First-principles data

We ran MACE-MPA-0 (machine-learned potential) on SrMgH4 (space group No. 123) and found that its volume is 12.6 Å³ per atom.